First-principles data

compound, space group, functional, result
cubic Tl6MgCl8, "Fm-3m, No. 225", r²SCAN+SOC, valence-band split-off energy 0.017 eV; VB spin splitting 0.00 meV; coefficient α of the SOC-induced valence-band spin splitting 0.00 eV Å; SOC-induced conduction-band spin splitting 0.00 meV; conduction-band spin-splitting constant α 0.00 eV Å
rhombohedral Sc8PSe3S3, "R-3m, No. 166", DFT-r2SCAN, n(Sc 3d) per atom summed over filled states 2.0; occupied Sc 3d band centre relative to EF -3.00 eV; n(P 3p) per atom summed over filled states 4.0; occupied P 3p band centre relative to EF -3.70 eV; n(Se 4p) per atom summed over filled states 4.8; occupied Se 4p band centre relative to EF -4.88 eV
rhombohedral TaTe2, "R-3m, No. 166", r²SCAN+rVV10, electric field gradient Vzz at Ta -20.4 ×10²¹ V/m²; quadrupole asymmetry parameter for tantalum 0.00; size of the Ta NMR quadrupolar coupling CQ 1567 MHz; highest Ta NQR frequency 336 MHz; electric field gradient Vzz at Te -9.76 ×10²¹ V/m²; quadrupole asymmetry parameter for tellurium 0.00
rhombohedral CsIO3, "R3m, No. 160", DFT-r2SCAN, nearest-neighbour I–O distance 1.81 Å; nearest-neighbour Cs–O distance 3.23 Å